Formula	Space group	Functional	Volume-normalized absorption cross section of a small nanosphere in water (400–700 nm) [μm²/μm³]	Volume-normalized absorption cross section of a small nanosphere in water (700–1350 nm) [μm²/μm³]
HfTi2Al5	I4/mmm	DFT (r2SCAN)	13	4.1
ScHf3Al8	P3m1, trigonal	DFT (r2SCAN)	11	3.9
Ca3Ir	Pnma, orthorhombic	DFT (r2SCAN)	25	7.5
MgRhIn4	I4/mcm, tetragonal	DFT (r2SCAN)	13	5.2
Rh2Zn	Cm, monoclinic	DFT (r2SCAN)	12	2.8
YPd4Au2	I4/mmm, tetragonal	DFT (r2SCAN)	17	5.5
Sr3Ac2N4	C2/m	DFT (r2SCAN)	13	5.9
TiWIr6	P4/mmm, tetragonal	DFT (r2SCAN)	5.8	2.5
HfTiZn	P4/mmm, tetragonal	DFT (r2SCAN)	14	4.6
Sr2YSe3	P-3m1, trigonal	r²SCAN+rVV10	4.7	27
La2Cu4Zn3Al	P-4m2, tetragonal	DFT (r2SCAN)	26	3.7
BaCaNi3Ge2	Pmma, orthorhombic	DFT (r2SCAN)	26	5.9
Ba2Pt4GaSn3	P-4m2, tetragonal	DFT (r2SCAN)	28	5.5
La2Sc2Pt2O	I4/mmm	DFT (r2SCAN)	23	7.4
Zr2IrGa8	P4/mmm, tetragonal	DFT (r2SCAN)	15	4.6
Ba3PdAu	C2/m, monoclinic	DFT (r2SCAN)	27	11
Ca4Pd3Ag	P4/mmm, tetragonal	DFT (r2SCAN)	40	3.2
YAu2ZnAl	I-4m2, tetragonal	DFT (r2SCAN)	24	4.2
Y8GeTe3S3	R-3m	r²SCAN+rVV10	23	11
VW5Al2	P-4m2, tetragonal	DFT (r2SCAN)	9.3	3.3
BaMg2AgGa	I4mm, tetragonal	DFT (r2SCAN)	21	4.4
PtInSn	F-43m, cubic	DFT (r2SCAN)	16	6.4
BaPt2SnSb	P21/m, monoclinic	DFT (r2SCAN)	26	6.5
Mg4In5Bi	Pmmm, orthorhombic	DFT (r2SCAN)	5.3	1.6